Calculated properties

According to r2SCAN, a crystal of WS2 grown at anion share 0 and a temperature of 400 °C, with tantalum doping of 10^20.7 per cm³ (remark: an upper limit) has a log10 of the compensating charge per cm³ of 12. At the r2SCAN level, Ge, doped with 10^20.29 cm⁻³ Ga, grown at 850 °C with 10^−1.5 bar of hydrogen, annealed at 650 °C (remark: an upper limit) shows a log10 of the compensating charge per cm³ of 12.